{"compound": "AsBaFZn", "space_group": "P4/nmm", "method": "PET-OMAD-S (machine-learned potential)", "Voigt–Reuss–Hill shear modulus [GPa]": 28.57, "E_VRH [GPa]": 72.32, "elastic stiffness coefficient c11 [GPa]": 100.7, "elastic stiffness coefficient c12 [GPa]": 26.61, "elastic stiffness coefficient c13 [GPa]": 36.22, "elastic stiffness coefficient c33 [GPa]": 68.13}